Simulation summary

DFT-r2SCAN gives a ScHfGe2(001) slab (Amm2, no. 38) (terminated by Sc over Ge and, on the other side, terminated by Hf over Ge) an average surface energy of 1.29 J m-2 and an isotropic part of the mean tensile surface stress of 0.7 N/m.
DFT-r2SCAN gives a ScCuAu(001) slab (I4mm, no. 107) (terminated by Cu over Sc and, on the other side, terminated by Au over Sc) an average surface energy of 1.84 J m-2 and an isotropic part of the mean tensile surface stress of 1.0 N/m.